When LiYbSb [Pnma] is calculated with r2SCAN, harmonic, the mean force constant of Sb by r2SCAN is 87 N/m.